Q: What does r²SCAN give for ordered Ba0.1Sr0.1Ca0.8 (P4/m)?
A: The density of states within about 0.4 eV of the Fermi energy is 1.134 states/eV per atom.